Simulation summary

compound, symmetry, system, functional, remark, result
amorphous ternary oxide containing gallium and zinc in a mole ratio of 5 to 1, -, "Ga atom (bonded to 4 O; 2.81 Å from the defect) at an O vacancy with one H 2.8 Å away (charge -1; as H on metal; the missing O was bonded to 3 Ga; the metals nearest to the vacant site are Ga at 1.5 Å, Ga at 1.6 Å, Ga at 2.3 Å, Ga at 2.9 Å and Ga at 3.1 Å)", DFT-r2SCAN, "not checked against measurements; a learned potential made the glass; metals trap two of the electrons; without the cell's charged background, about 0.2 eV higher per unit of positive charge; with the core hole its sign may differ", Ga 1s XPS binding energy shift (initial-state approximation) referenced to the mean of all Ga sites in the defect-free film -0.28 eV; initial-state Ga 1s core-level binding energy shift relative to the same atom in the defect-free structure -0.04 eV
monoclinic HfO2, P21/c, "N on O's site next to Sr on Hf's site, in its lowest form at each charge", DD-r²SCAN, not checked against measurements, "lowest principal elastic dipole moment at charge +3 and EF = Ev (positive sign: defect expands the lattice) 10.4 eV; intermediate principal value of the elastic dipole tensor (positive = expansive) for charge state +3, Fermi level at the VBM 21.7 eV; highest elastic dipole principal value for the defect with charge +3, Fermi level at the top of the valence band (expansion positive) 27.1 eV"
beta-Ga2O3, -, "F_O–V_Ga pair, Ga site with 4 O neighbours at a mean 1.84 Å and O site with 3 Ga neighbours at a mean 1.91 Å, magnetic moment 3 μ_B at q = +1 and 2 μ_B at q = 0, metastable configuration at q = 0", DFT-HSE06, "the spin is unsure; the host also self-traps holes; such barriers missed their lab check, and real ones can be far lower", "classical hole trapping barrier from configuration-coordinate potential energy curves, defect charge 0 before capture 0.00 eV; ΔEb for h⁺ capture (Marcus), initial charge state 0 0.00 eV"
pristine InP(110), -, "C atom (in CH3; bonded to 3 H, and to P of the surface) of reacted InMe3 (split into C2H6In (on In and P) and CH3 (on P)), areal coverage of 0.68 per square nanometer", r²SCAN ΔSCF on r²SCAN+rVV10 geometries, not checked against measurements; other products may be lower, "C 1s BE shift relative to C coordinated to 3 H and one In in trimethylindium (TMI) vapor 0.25 eV; initial-state part of the C 1s shift relative to C bonded to 3 H and In in gaseous InMe3 1.77 eV; ΔEFS, final-state part of the C 1s CLS referenced to C bound to 3 H and In in gaseous In(CH3)3 -1.52 eV"
α-cristobalite SiO2(101) surface with 4.9 single silanol groups per nm², -, "band of the Si-O stretch of OH bonded to Si (mixed with the motion of the slab's own bonds; bend of OH bonded to Si; the higher in wavenumber of 2 such; 2 modes per cell) at the reacting site after the step O-H* + SiMe3(OEt) → O-SiMe2(OEt)* + CH4, cell area 1.6 nm²", r²SCAN+rVV10, such values missed their lab check in r2SCAN+rVV10; the product may have lower forms, harmonic freq. (intensity-weighted avg.) 980 1/cm; harmonic frequency ω of the deuterated analog (D for H) 949 1/cm
gaseous GeI3, -, name: triiodogermyl radical, G0W0@ωB97X-D3(BJ)//ωB97X-D3(BJ), not checked against measurements, "negative of the energy of occupied level 1 relative to vacuum, counted from the highest, degenerate levels grouped 8.5 eV; negative of the energy of occupied level 2 relative to vacuum, counted from the highest, degenerate levels grouped 9.7 eV; negative of the energy of occupied level 3 relative to vacuum, counted from the highest, degenerate levels grouped 9.9 eV; negative of the energy of occupied level 4 relative to vacuum, counted from the highest, degenerate levels grouped 10.2 eV; negative of the energy of occupied level 5 relative to vacuum, counted from the highest, degenerate levels grouped 10.5 eV; negative of the energy of occupied level 6 relative to vacuum, counted from the highest, degenerate levels grouped 11.0 eV"
"O-covered Mo(110) (0.50 ML, threefold sites, 2×1)", -, "Cl atom (bonded to W; Cl-W 2.29 Å) of intact adsorbed WCl5, areal coverage of 0.89 per square nanometer", r²SCAN ΔSCF on r²SCAN+rVV10 geometries, "its lab check passed, but had no case like this; partly dissociated, with a bond stretched by over 18%; at best metastable, as a reacted form is lower; may include a change of magnetic state", "EB(Cl 2p3/2) (EF = 0, calibrated to one experimental line) 197.85 eV"
bare β-Si3N4(10-10), -, "O atom (bonded to H and C) of intact adsorbed acetic acid, coverage 0.76 per nm²", r²SCAN+rVV10, "at best metastable, as a reacted form is lower; a bond of the surface opens", bonded O–H distance 0.97 Å; bonded O–C distance 1.40 Å; perpendicular height above the outermost heavy atom of the adsorbate-free substrate 2.9 Å